First-principles data

At the RPBE level, Ir3O8Ti (Cmmm) (+2% uniaxial deformation along [001], cell otherwise fixed) shows a density of states within about 0.4 eV of the Fermi level of 0.421 states/eV per atom.
According to vdW-DF-cx, Mo2PtTe8Ti (Pmm2) has a density of states within about 0.4 eV of the Fermi level of 0.660 states/eV per atom.